tetragonal Al2SbAs in P-4m2, La_Al, ordered alloy / DFT-HSE06 (remark: this charge state isn't settled) / shortest La–As bond length, q = +1: 2.83 Å / La displacement from the ideal lattice site, charge state +1: 1.10 Å / shortest La–As bond length, q = 0: 2.84 Å / La displacement from the ideal lattice site, charge state 0: 0.91 Å